compound & space group & system & theory & remark & result \\
\hline
amorphous SiO2 with 4.1 OH/nm² & - & band of the O-H stretch of hydrogen-bonded OH bonded to Si (the higher in wavenumber of 2 such; one mode per cell) at the reacting site after the step O-H* + O-Hf(C5H5)(NMe2)2* → (O)2Hf(C5H5)(NMe2)* + HNMe2 (earlier: HfCp(NMe2)3 binds at O-H and loses NMe2 as HNMe2), 1.5 nm² surface cell & r²SCAN+rVV10 & not checked against measurements; one small patch, and a learned potential made the glass; the product may have lower forms & IR intensity per cell with the field normal to the surface 15 km/mol \\
InGaZnO4 (IGZO) & P2/m & fluorine at an interstitial site next to a magnesium atom occupying a zinc lattice site (F(i)–Mg(Zn)), Ga and Zn ordered in rows, charge -1, atom: F with 1 Mg at 1.91 Å, 1 Ga at 1.95 Å, 1 Zn at 2.01 Å and 6 O at 2.32 to 2.48 Å, part of the defect & r2SCAN & - & net Bader charge on F in the ground state -0.81 e \\